Simulation summary

[BLYP] ordered MgS0.6Se0.4 (Cm): calculated electronic band gap = 2.8 eV
[DD-PBE0] In2SSe2 (Imm2): calculated electronic band gap = 1.8 eV
[HISS] Sc2TeSeH2 (P-6m2): calculated electronic band gap = 1.7 eV
[DFT-LDA] LiIrAs2O6 (R3) (remark: doubtful: it relaxed to a cell whose proportions differ from the given one's by over 8%): calculated electronic band gap = 1.1 eV
[HSEsol] TaAu3Zn2 intermetallic (P4/mmm): calculated electronic band gap = 0.0 eV
[BEEF-vdW] iron cobalt germanide Fe2CoGe (P4/mmm), under biaxial strain of +1% in the (100) plane: calculated electronic band gap = 0.0 eV
[LDA (VWN)] magnesium lead sulfide MgPbS2 (P63mc): calculated electronic band gap = 1.5 eV
[HSE03] Ru2PtAl3 intermetallic (Cmmm): calculated electronic band gap = 0.0 eV